First-principles data

Crystal  Space group  System  Method  Remark  Absolute Seebeck coefficient S(T = 300 K) at doping level N = 1e+18 cm⁻³ [μV/K]  Absolute Seebeck coefficient S(T = 300 K) at doping level N = 1e+19 cm⁻³ [μV/K]  Absolute Seebeck coefficient S(T = 300 K) at doping level N = 1e+20 cm⁻³ [μV/K]  Absolute Seebeck coefficient S(T = 300 K) at doping level N = 1e+21 cm⁻³ [μV/K]
orthorhombic LaTiAsO₂  Cmcm, #63  mobile electrons  HSE06 + SOC  -  -95  -156  -68  -15
Ag2SnTeS2  Cmc21  holes  HSE06 + SOC  -  493  304  151  50
beta-silicon nitride  P6₃/m, #176  mobile electrons  r2SCAN + SOC  -  -460  -265  -102  -73
calcium ferrite-type CaAl₂O₄  -  mobile electrons  HSE06 + SOC  -  -492  -296  -123  -32
triclinic MgNb₄O₁₀  P1, #1  mobile electrons  r2SCAN + SOC  The undoped crystal's own electrons and holes change the coefficient by 10 μV/K or more up to 10¹⁹ per cm³ at 600 K and up to 10²⁰ at 900 K, and the second set's often at heavier doping and lower temperature too. Those values hang on the gap, and on giving electrons and holes the same relaxation time. r2SCAN usually makes a gap too narrow. HSE06 gives these bands a gap of 1.26 eV  -604  -406  -215  -62
Mg2Pb  Fm-3m  holes  HSE06 + SOC  -  -54  -52  -23  18
orthorhombic Ca₂ZnWN₄  Pmn2₁, #31  mobile electrons  r2SCAN + SOC  -  -618  -419  -223  -52
monoclinic Cu₂HfSe₃  C2/m, #12  holes in the valence band  r2SCAN + SOC  The undoped crystal's own electrons and holes change the coefficient by 10 μV/K or more up to 10¹⁸ per cm³ at 600 K and up to 10¹⁹ at 900 K, and the second set's often at heavier doping and lower temperature too. Those values, of which some even have their sign reversed, hang on the gap, and on giving electrons and holes the same relaxation time. r2SCAN usually makes a gap too narrow. HSE06 gives these bands a gap of 1.21 eV  535  342  174  71
monoclinic lithium rubidium sulfate  P2₁/c, #14  holes in the valence band  r2SCAN + SOC  The holes are so heavy that they may hop rather than move in bands, which the calculation assumes  762  564  365  170
triclinic Tl₃SbS₄  P1̄, #2  mobile electrons  r2SCAN + SOC  -  -431  -240  -90  -37
monoclinic lanthanum tantalate  -  mobile electrons  r2SCAN + SOC  -  -634  -437  -252  -90
Y3Ga5TiO14  P321  holes  HSE06 + SOC  -  667  468  271  83